## ZrNb3 (P4/nmm, no. 129)
r²SCAN results
calculated band gap Eg: 0.00 eV
experiment: Zr0.25Nb0.75 (alloy): band gap = 0 eV (metallic, no gap)

## Cs4AuCl3 (P4/mmm, no. 123)
HSE results
calculated band gap Eg: 3.32 eV

## CuGaSi2P4 (Pmn21)
HSE06 with spin-orbit coupling results
calculated band gap Eg: 1.17 eV

## ZnRe2O8 (P-3m1, no. 164)
an optimally tuned hybrid with spin-orbit coupling results
calculated band gap Eg: 6.84 eV

## KCrThS4 (I4mm, no. 107)
r²SCAN+rVV10 results
calculated band gap Eg: 0.92 eV

## PbBiO (P21/m, no. 11)
HSE results
calculated band gap Eg: 0.73 eV

## FeNiSi4 (P4/mmm)
r²SCAN results
calculated band gap Eg: 0.00 eV

## KTaSiO5 (Pba2, no. 32)
HSE results
calculated band gap Eg: 4.92 eV